{"formula": "amorphous InGaZnO4 generated with a cooling rate of 270 K/ps", "case": "Ga atom (bonded to 5 O; 3.77 Å from the defect) at an O vacancy holding two H (charge +2; as one H on metal and a hydroxyl; the missing O was bonded to 3 Zn; nearest metals Zn at 1.8 Å, Zn at 2.2 Å, Zn at 2.5 Å, Zn at 3.2 Å and In at 3.7 Å)", "xc": "r2SCAN", "remark": "not checked against measurements; a learned potential made the glass; without the cell's charged background, about 0.2 eV higher per unit of positive charge; with the core hole its sign may differ", "Ga 1s BE shift (initial state only) vs. mean Ga BE of the defect-free film [eV]": 0.32, "Ga 1s binding energy shift without final-state effects, relative to the same atom in the absence of the defect [eV]": 0.14}
{"formula": "amorphous In-Ga-Zn oxide (In:Ga:Zn = 1:3:2)", "case": "Ga atom (bonded to 4 O; 3.93 Å from the defect) at an O vacancy (charge 0; the missing O was bonded to 1 In, 1 Ga and 1 Zn; nearest metals Zn at 1.7 Å, In at 2.0 Å, Ga at 2.6 Å, Zn at 3.2 Å and Ga at 3.6 Å)", "xc": "r2SCAN", "remark": "not checked against measurements; a learned potential made the glass; with the core hole its sign may differ", "Ga 1s BE shift (initial state only) vs. mean Ga BE of the defect-free film [eV]": -0.25, "Ga 1s binding energy shift without final-state effects, relative to the same atom in the absence of the defect [eV]": 0.09}
{"formula": "amorphous Ga2O3", "case": "Ga atom (bonded to 5 O; to 4 O without the defect; 2.42 Å from the defect) at interstitial H (charge -1; as a hydroxyl; nearest metals Ga at 2.4 Å, Ga at 2.4 Å, Ga at 2.5 Å, Ga at 2.8 Å and Ga at 3.2 Å)", "xc": "r2SCAN", "remark": "not checked against measurements; a learned potential made the glass; metals trap two of the electrons, and in HSE06 such forms are almost never as stable as charge +1; includes a lasting rearrangement of the glass; without the cell's charged background, about 0.2 eV higher per unit of positive charge; with the core hole its sign may differ", "Ga 1s BE shift (initial state only) vs. mean Ga BE of the defect-free film [eV]": -0.01, "Ga 1s binding energy shift without final-state effects, relative to the same atom in the absence of the defect [eV]": 0.08}